DFT results

At the RPBE + defect scattering theory level, substitutional tungsten on the aluminum site (W_Al) in Ni2Al3 (P-3m1) (1a sublattice of Al) (remark: not checked against measurements) shows a direction-averaged residual resistivity per atomic percent in the dilute limit of 33.8 μΩ cm per at.%.
According to PBEsol + defect scattering theory, an interstitial nitrogen atom (N_i) in titanium disilicide (Fddd) (a < b < c) (remark: not checked against measurements) has a direction-averaged residual resistivity per atomic percent in the dilute limit of 13.0 μΩ cm per at.%.